First-principles data

formula & theory & remark & static dielectric constant \\
\hline
amorphous Ga–Sn–In–Zn–O (18.8 at.% Ga, 10.4 at.% Sn, 6.5 at.% In, 2.7 at.% Zn and 61.5 at.% O) & r²SCAN & a learned potential made the glass & 13.2 \\